## AlN (P63mc), ordered alloy with C substituting for 1 of 8 Al atoms, wurtzite, charge-neutral Al7CN8 supercell, space group P3m1, (10-10)[-12-10] shear, other stress components relaxed
HSE06 on r2SCAN geometries results
remark: not checked against measurements; earlier instabilities weren't tested
estimated ideal shear strength (ISS) at the peak strain from r2SCAN: 18.3 GPa

## Si (Fd-3m), ordered alloy with B substituting for 1 of 8 Si atoms, neutral Si7B supercell, space group P-43m, (111)[11-2] shear, all other stress components relaxed
HSE06 on r2SCAN geometries results
remark: not checked against measurements; a rough estimate, from a coarse k-mesh; earlier instabilities weren't tested
estimated ideal shear strength (ISS) at the peak strain from r2SCAN: 9.26 GPa

## InP (F-43m), (111)[11-2] shear at a constant hydrostatic pressure of 4 GPa, other stress components relaxed, stress and strain relative to the hydrostatic state
HSE06 on r2SCAN geometries results
remark: not checked against measurements
estimated ideal shear strength (ISS) at the peak strain from r2SCAN: 4.47 GPa

## MoSi2 (I4/mmm), C11b-type structure, fully relaxed shear deformation in the (011)[100] system
RPBE results
remark: the same calculation in r2SCAN missed its lab check; in r2SCAN an instability sets in before the peak
theoretical strength in shear τth (first local maximum of the Cauchy stress): 24.7 GPa

## SiO2 (P3121), trigonal α-quartz lattice, (0001)[-12-10] shear loading, other strains unconstrained
GGA-PBEsol results
remark: the same calculation in r2SCAN missed its lab check; the structure may change to another form before the highest stress; the functionals may not fail in the same way; the indices depend on the axes' setting, which may be turned 180° about c from the usual one; in r2SCAN an instability sets in before the peak
theoretical strength in shear τth (first local maximum of the Cauchy stress): 11.6 GPa

## Ga2O3 (C2/m), β-gallia-type structure, axes b < c < a, β = 104°, in shear on (100) along [010], other stresses relaxed
RPBE results
remark: the same calculation in r2SCAN missed its lab check; the functionals may not fail in the same way; in r2SCAN an instability sets in before the peak; the crystal gives way abruptly
theoretical strength in shear τth (first local maximum of the Cauchy stress): 7.69 GPa

## GaAs (F-43m), (111)[11-2] shear at a constant hydrostatic pressure of 8 GPa, other stress components relaxed, stress and strain relative to the hydrostatic state
RPBE results
remark: not checked against measurements
theoretical strength in shear τth (first local maximum of the Cauchy stress): 4.48 GPa
γ_eng at τ_peak: 24.5 %

## Ni (Fm-3m), shear plane (111), shear direction [11-2], remaining stresses zero
r²SCAN results
remark: the same calculation in PBEsol missed its lab check
theoretical strength in shear τth (first local maximum of the Cauchy stress): 6.36 GPa

## BaTiO3 (P4mm), tetragonal perovskite structure, in shear on (010) along [100], other stresses relaxed
GGA-PBEsol results
remark: the same calculation in r2SCAN missed its lab check; in r2SCAN the structure is unstable, or nearly so, even before it's strained; earlier instabilities weren't tested
theoretical strength in shear τth (first local maximum of the Cauchy stress): 26.7 GPa

## GaN (P63mc), WZ structure, constant hydrostatic P = 4 GPa, (0001)[1-100] shear loading, other σij relaxed, stress and strain referenced to the unsheared crystal at P
HSE06 on r2SCAN geometries results
remark: not checked against measurements
estimated ideal shear strength (ISS) at the peak strain from r2SCAN: 21.7 GPa

## C (Fd-3m), shear plane (001), shear direction [110], remaining stresses zero
r²SCAN results
remark: this method missed its lab check; in r2SCAN an instability sets in before the peak
theoretical strength in shear τth (first local maximum of the Cauchy stress): 93.7 GPa
theoretical shear strength normalised by the shear modulus: 0.159

## SiC (P63mc), 4H polytype, pure shear stress on the (0001) plane in the [1-100] direction
RPBE results
remark: the same calculation in r2SCAN missed its lab check
theoretical strength in shear τth (first local maximum of the Cauchy stress): 29.8 GPa